Computed values

Q: What does r²SCAN give for AlAs$_{3}$AuLi$_{3}$Zn [C222$_{1}$]?
A: The bulk modulus is 65 GPa.

Q: What does r²SCAN give for B$_{2}$ReV [I4$_{1}$md]?
A: The bulk modulus is 342 GPa.